First-principles data

According to DFT-r2SCAN, an O atom (bonded to 2 Ga and 1 Zn; 3.44 Å from the defect) at interstitial H (charge -1; as a hydroxyl; nearest metals In at 2.7 Å, In at 2.8 Å, Ga at 3.2 Å, In at 3.5 Å and Zn at 3.5 Å) in amorphous InGaZnO4 (cooled at 270 K/ps) (remark: not checked against measurements; a learned potential made the glass; it may ionize in a larger cell; metals trap two of the electrons, and in HSE06 such forms are almost never as stable as charge +1; without the cell's charged background, about 0.2 eV higher per unit of positive charge; with the core hole its sign may differ) has an initial-state contribution to the O 1s binding energy shift from the average over O atoms in the defect-free film of 0.14 eV and a defect-induced initial-state shift in the O 1s binding energy of the same atom of -0.08 eV.